Simulation summary

Ti₂₅N₂₆ (space group R3̄m) / DFT-r2SCAN / calculated band gap: 0.00 eV
Ca₆Bi₂S₉ (space group P3̄m1) / G0W0@r²SCAN (with r²SCAN's spin-orbit coupling added) / calculated least direct gap by G0W0 with spin-orbit coupling: 1.72 eV / calculated excess of the least direct gap over the band gap by G0W0 with spin-orbit coupling: 0.01 eV